Calculated properties

[DFT-PBEsol] CoMnV2O7 (space group C2): average distance from the Co site to its 6 nearest neighbors = 2.018 Å